Simulation summary

Formula, Case, Theory, Remark, Result
α-cristobalite SiO2(101) with a single-silanol density of 4.9 nm⁻², "band of the symmetric C-H stretch of CH2 bonded to C and Si (one mode per cell) at the reacting site after the step O-H* + Si(nPr)Cl3 → O-Si(nPr)Cl2* + HCl, slab model with a cell area of 1.6 nm²", rev-vdW-DF2, such values missed their lab check in r2SCAN+rVV10; the product may have lower forms, harmonic frequency 2919 cm-1
2×1-reconstructed (100) face of silicon with each row consisting of identically oriented OH–Si–Si–H dimers, "band of the symmetric C-H stretch of CH3 bonded to N (3 modes per cell) at the reacting site after the step O-H* + Hf(NEtMe)4 → O-Hf(NEtMe)3* + HNEtMe, slab model with a cell area of 1.2 nm²", PBEsol, the product may have lower forms, intensity-weighted centroid of the harmonic frequencies 2869 cm-1